First-principles data

Formula; Symmetry; Case; Method; Result; lab value
HgPtTi; P4/nmm, no. 129; +3.6% shear strain between [100] and [001]; HSE06; wavenumber of the lowest-lying optical phonon at the Brillouin zone centre (negative if imaginary) 39.01 cm^-1; -
TlKH2F4; I422, no. 97; -; PBEsol; wavenumber of the lowest-lying optical phonon at the Brillouin zone centre (negative if imaginary) 65.39 cm^-1; -
beta-Ga2O3; -; -; PBEsol; "wavenumber of the lowest-lying optical phonon at the Brillouin zone centre (negative if imaginary) 105.7 cm^-1; direction-averaged lattice contribution to the thermal conductivity at 300 K 16.40 W/(m·K); isotropic average of the lattice thermal conductivity tensor at 300 K in the absence of isotopic disorder 16.55 W/(m·K)"; thermal conductivity = 21 W/(m K) (β)
Mg4CsPAs2; P4/mmm, no. 123; +2% biaxial strain in the (100) plane; MACE-MPA-0 (machine-learned potential); wavenumber of the lowest-lying optical phonon at the Brillouin zone centre (negative if imaginary) 18.57 cm^-1; -
15R-ZnS; -; +1.2% uniaxial strain along [11-20]; r2SCAN; "wavenumber of the lowest-lying optical phonon at the Brillouin zone centre (negative if imaginary) 49.18 cm^-1; mean clamped-ion dielectric constant 5.391; n∞ (orientational average) 2.322"; "unstrained ZnS (phase not stated): electronic permittivity = 5.2 (optical dielectric constant); unstrained ZnS (β, cubic, F-43m): refractive index = 2.368 (single crystal, at 589 nm)"
In3Pd2; P-3m1, no. 164; -1.2% uniaxial strain along [0001]; r2SCAN; wavenumber of the lowest-lying optical phonon at the Brillouin zone centre (negative if imaginary) 89.87 cm^-1; -
VN; P-62m, no. 189; -; PBEsol; wavenumber of the lowest-lying optical phonon at the Brillouin zone centre (negative if imaginary) 242.1 cm^-1; -
CuLaCa2Ba; P4/mmm, no. 123; -; MACE-MPA-0 (machine-learned potential); wavenumber of the lowest-lying optical phonon at the Brillouin zone centre (negative if imaginary) 33.28 cm^-1; -
NbAu; Cmme; -; r2SCAN; wavenumber of the lowest-lying optical phonon at the Brillouin zone centre (negative if imaginary) 40.93 cm^-1; -
TiAl2SrO6; R-3, no. 148; -; PET-OMat-S (machine-learned potential); "wavenumber of the lowest-lying optical phonon at the Brillouin zone centre (negative if imaginary) 73.96 cm^-1; direction-averaged lattice contribution to the thermal conductivity at 300 K 4.801 W/(m·K); κL (⊥ c, 300 K) 5.553 W/(m·K); c-axis component of the lattice thermal conductivity tensor at 300 K 3.296 W/(m·K); isotropic average of the lattice thermal conductivity tensor at 300 K in the absence of isotopic disorder 4.813 W/(m·K)"; -
Ti6O; P-31m; -1% biaxial strain in the (11-20) plane; r2SCAN; wavenumber of the lowest-lying optical phonon at the Brillouin zone centre (negative if imaginary) 155.5 cm^-1; -
Ga3Sc4N7; R3m, no. 160; -; PET-OMat-S (machine-learned potential); wavenumber of the lowest-lying optical phonon at the Brillouin zone centre (negative if imaginary) -107.2 cm^-1; -